Calculated properties

- non-crystalline In–Ga–Zn oxide with [In]:[Ga]:[Zn] = 3:1:1, O atom (bonded to 2 In, 1 Ga and 1 Zn; 3.50 Å from the defect) at interstitial H (charge +1; as a hydroxyl; nearest metals Ga at 2.4 Å, In at 2.6 Å, Ga at 2.6 Å, In at 2.9 Å and In at 2.9 Å): HSE06 on r2SCAN geometries (remark: such values missed their lab check; a learned potential made the glass) oxygen-17 quadrupolar coupling C_Q 3.33 MHz
- 4H-SiC (space group P6$_3$mc), (Be$_{Si}$ + Mg$_{Si}$) complex, energetically preferred configuration in each charge state: hybrid DFT (HSE06) (remark: it may have changed its form; not checked against measurements) strain-induced shift in formation energy under -2% in-plane biaxial strain on (001), charge state q = 0 49 meV
- gaseous CMe4, name: neopentane: G0W0@ωB97X-D3(BJ)//ωB97X-D3(BJ) ionisation energy of occupied level 1, counted from the highest, degenerate levels grouped 11.6 eV, ionisation energy of occupied level 2, counted from the highest, degenerate levels grouped 13.1 eV, ionisation energy of occupied level 3, counted from the highest, degenerate levels grouped 14.2 eV, ionisation energy of occupied level 4, counted from the highest, degenerate levels grouped 15.5 eV, ionisation energy of occupied level 5, counted from the highest, degenerate levels grouped 18.0 eV
- bond cleavage in (CH$_3$)$_3$CNH$_2$* to yield CH$_3$C(CH$_2$)(CH$_3$)NH$_2$* and H* on Rh(111) with an acetylacetonate adlayer of 1.9 ligands nm⁻², 1.57 nm² cell, acac: acetylacetonate: harmonic transition-state theory on rev-vdW-DF2 (remark: this method missed its lab check on clean surfaces' barriers; any barrier to entering the layer is left out; may be too fast, as any rise to the separated fragments isn't counted) log10 γ (reaction probability per gas-phase collision with the surface, no blocking by the layer, 300 °C) 0.0
- bare Nb(110), ordered monolayer of the carboxylic acid C5H10O2 (R-COOH → RCOO* + ½ H2, R = butyl), 3.72 molecules per nm², 2 per cell: rev-vdW-DF2 (remark: not checked against measurements) substrate work function before coating 4.68 eV
- IrAl (space group Pm$\bar{3}$m), Sn diffusion by exchange with a vacancy, Al-site substitutional–vacancy pair, vacancy also on the Al site: DFT (r2SCAN) net Bader charge of the Sn atom in the transition state 1.02 e, Sn magnetic moment at the saddle point 0 μ_B, relaxation volume at the saddle point 8.7 Å³, shortest Sn–Ir separation in the transition-state geometry 2.63 angstrom, shortest Sn–Al separation in the transition-state geometry 2.88 angstrom
- sp²-bonded amorphous BN with a single Sb interstitial, charge q = 0, average of all cells: HSE06 on r2SCAN geometries (remark: not checked against measurements; the glass is a bond-switching model; the guest binds to a flaw of the glass in some cells; a lower path may be missing; the glass settles at the lowest site, which raises the barrier; may be too low, as a lower state was found) energy barrier to migrate 10 Å from the most stable site 4.18 eV
- an extra Au atom in amorphous HfSiO4, charge +1, mean over cells: HSE06 on r2SCAN geometries (remark: not checked against measurements; a learned potential made the glass; a lower path may be missing) energy barrier to migrate 10 Å from the most stable site 1.32 eV